Simulation summary

crystal	case	functional	restoring force on AlF at 12.34 fs [eV/Å]	restoring force on AlF at 24.54 fs [eV/Å]	restoring force on AlF at 40.47 fs [eV/Å]	restoring force on AlF at 69.89 fs [eV/Å]	restoring force on AlF at 112.39 fs [eV/Å]	restoring force on AlF at 167.96 fs [eV/Å]
(111)-oriented aluminum with 3.6 × 10¹⁴ fluorine atoms/cm² added to its bare surface	recoil ejection of AlF from the surface, one trajectory at a recoil energy of 5.645 eV, collective outward-normal kick to AlF, 3 Al-Al and 2 Al-F surface bonds, Al 1.57 Å below the highest atom, 0.83 nm² cell, 0 K	r2SCAN molecular dynamics	3.33	3.45	2.79	0.71	0.34	0.05